DFT results

| Crystal | Space group | System | Theory | Remark | Result |
|---|---|---|---|---|---|
| polar orthorhombic hafnium oxide | Pca21 | complex formed by F incorporated on the O sublattice and La incorporated on the Hf sublattice, charge -1, spin 1/2, on the O site with 3 Hf at a mean 2.10 Å, about C1 symmetry, nucleus: Hf with 7 O at 2.06 to 2.22 Å, 3.36 Å from the atom with the most spin | r²SCAN on HSE06 geometries | this charge is never the stable one; the electron may be partly the host's own | net spin on the atom (in its Voronoi cell) 0.020 electrons |
| non-crystalline Ga2O3 | - | Ga atom (bonded to 5 O; 2.93 Å from the defect) at interstitial H (charge -1; as H on metal; nearest metals Ga at 1.6 Å, Ga at 1.8 Å, Ga at 2.8 Å, Ga at 2.9 Å and Ga at 3.0 Å) | DFT (r2SCAN) | such values missed their lab check; a learned potential made the glass; usually not the lowest form at this charge | quadrupole coupling C_Q of ⁷¹Ga 28.3 MHz; field-gradient asymmetry η 0.29 |
| WCl5 adsorbed on the hydroxylated (0001) surface of wurtzite ZnO with 5.6 bridging OH per nm² | - | associative (non-dissociative) adsorption at 0.92 nm⁻² | RPBE-D3//r²SCAN+rVV10 | not checked against measurements; the slab has an unscreened polarization field; at best metastable, as a reacted form is lower in r2SCAN+rVV10; a bond of the surface opens | adsorption energy (negative if bound) -4.32 eV |
| amorphous indium gallium oxide with an atomic In:Ga ratio of 1:1 | - | O atom (bonded to 3 Ga; 3.79 Å from the defect) at two interstitial H from a split H2 (charge 0; as one H on metal and a hydroxyl; the metals nearest to either H are In at 1.8 Å, Ga at 2.3 Å, In at 2.7 Å, In at 2.7 Å and In at 2.8 Å) | LAK on r²SCAN geometries | such values missed their lab check; a learned potential made the glass | quadrupole coupling C_Q of ¹⁷O 5.71 MHz |
| hexagonal germanium dioxide | - | complex formed by H in an interstitial position and H in an interstitial position, C2-symmetric defect with net charge 0 | DFT (r2SCAN) | - | bond length H-H (at the defect) 0.736 Å; net spin moment 0 μB |
| bare α-Al2O3(0001) | - | reaction SiH2Cl2 → SiH2Cl* + Cl* (dissociative adsorption), 1.37 nm² supercell | rev-vdW-DF2//r²SCAN+rVV10 | r2SCAN+rVV10 missed its lab check on barriers | activation barrier (from the adsorbed state) 0.16 eV; transition-state energy (relative to the separated reactants) -0.71 eV; reverse barrier 1.09 eV |
| gaseous SbCl2(NHtBu) | - | name: (tert-butylamido)dichloroantimony | ωB97M-V without VV10//ωB97X-D3(BJ) | - | dipole moment 3.49 D |
| shorted metal-ferroelectric-metal structure of Pca2_1 HfO2(111) with Ru(0001) as top and bottom electrodes | - | 6 cation planes thick, hcp Ru strained to fit the film, abrupt single-domain model, polarization counted from cubic fluorite, with 1/2 H added for each outermost cation at its top interface, polarized away from the top interface | LDA on r²SCAN+rVV10 geometries | not checked against measurements | shift of the top interface's electron barrier from the stoichiometric interface's 0.10 eV |